r2SCAN+rVV10 predicts that the reaction Ru(acac)2(CO)2 → Ru(acac)2(CO)* + CO* (Ru(acac)2(CO)2 = bis(acetylacetonato)dicarbonylruthenium) at a full inhibitor layer of aniline (bound by aniline → C6H6N* + ½ H2; 1.9 per nm²) on clean ruthenium (0001) surface (surface cell area 1.57 nm²) has a reacting Ru-C distance at the transition state (shorter of two) of 2.59 Å, a reacting Ru-C distance at the transition state (longer of two) of 2.73 Å and a reacting Ru-Ru distance at the transition state of 2.84 Å.